DFT results

| Formula | Symmetry | System | Method | Result | experiment |
|---|---|---|---|---|---|
| SrPt5 | P6/mmm | - | DFT (PBE) | formation energy from the elements -0.5 eV atom⁻¹ | - |
| CaMn2O4 | Ama2 | - | r²SCAN+U+rVV10 | site magnetic moment (max.) 3.30 Bohr magnetons; saturation magnetisation μ_0M_s 0.00 T; energy change from FM to the most stable non-FM ordering -15.6 meV per magnetic atom | CaMn2O4 (orthorhombic, Pbcm): ordered moment = 3.6 μB (for Mn, 4.2 K) |
| LaNi3Al6 | P6/mmm | no spin | DFT (r2SCAN) | formation energy from the elements -0.4 eV atom⁻¹ | - |
| LiMnFeO3 | C2221 | - | DFT (r2SCAN) | cell volume per atom 12 Å³/atom | - |
| BaSrOI2 | Ima2 | - | DFT (r2SCAN) | magnetic moment per atom 0.0 μB/atom | - |
| YU4N5 | P4/nmm | no spin | DFT (r2SCAN) | formation energy from the elements -1.5 eV atom⁻¹ | - |
| rutile MnF2 | P42/mnm | - | r²SCAN+U | formation energy from the elements -3.0 eV atom⁻¹ | formation enthalpy = -803 kJ/mol (298 K) |
| LiMnSbO4 | P4/nmm | - | r²SCAN+U | calculated E_g 0.8 eV | - |
| Rb2KMnF6 | I4/mmm | - | r²SCAN+U | cell volume per atom 17 Å³/atom | - |
| K4Mn2SiAs4 | I-42m | - | r²SCAN+rVV10 | magnetic moment per atom 0.0 μB/atom | - |
| C3N3Cl3 | C2/c | - | r²SCAN+D4 | formation energy from the elements 0.0 eV atom⁻¹ | - |
| CdB2O4 | C2/c | - | hybrid DFT (HSE06) | calculated E_g 5.2 eV | - |
| LuB2C2 | Pbam | - | DFT (PBEsol) | formation energy from the elements -0.5 eV atom⁻¹ | - |
| MnSbF8 | C2 | - | hybrid DFT (HSE06) | formation energy from the elements -2.4 eV atom⁻¹ | - |
| CaCr3O4 | Pm-3n | - | DFT (r2SCAN) | cell volume per atom 11 Å³/atom | - |
| BeCO3 | P4122 | - | DD-RSH-CAM | calculated E_g 11.4 eV | - |
| HgBeCrF4 | P42/mmc | - | r²SCAN+rVV10 | site magnetic moment (max.) 2.81 Bohr magnetons; saturation magnetisation μ_0M_s 0.00 T; energy change from FM to the most stable non-FM ordering -241 meV per magnetic atom | - |
| CaH2B2O5 | Pmn21 | - | r²SCAN+rVV10 | mass per unit volume 2.88 g/cm³; energy relative to competing phases 94 meV per atom; cohesive energy per atom 5.69 eV atom⁻¹ | - |
| CaAlF5 | P21/c | - | DD-r²SCANH | calculated E_g 13.7 eV | - |
| LaMnFeGe2 | I-4m2 | - | DFT (r2SCAN) | site magnetic moment (max.) 3.55 Bohr magnetons; saturation magnetisation μ_0M_s 0.00 T; spin polarization ratio at the Fermi energy (absolute value) 0.0 %; energy change from FM to the most stable non-FM ordering -60 meV per magnetic atom | - |
| BeB2C2 | Cc | - | a fit to the RPA's screening (on r²SCAN's bands) | reciprocal screening length 1.42 Å⁻¹ | - |
| Mn3(BO3)2 | R32 | - | r²SCAN+U | mass per unit volume 4.09 g/cm³; energy relative to competing phases 55 meV per atom | Mn3(BO3)2 (jimboite, Pnnm): density = 3.98 g/cm³ (measured specific gravity) |
| ScMoTcRu | F-43m | - | DFT (r2SCAN) | formation energy from the elements -0.3 eV atom⁻¹ | - |
| monoclinic RuP4 | - | - | DFT (r2SCAN) | formation energy from the elements -0.5 eV atom⁻¹ | - |